Simulation summary

compound; symmetry; method; remark; ΔH_mix relative to ZrI2Cl (Amm2) and ZrI2Br (Amm2) [meV per atom]
Zr2I4BrCl; #6; MACE-MPA-0 (machine-learned potential); doubtful: it includes the strain energy of another functional's geometry; 0.018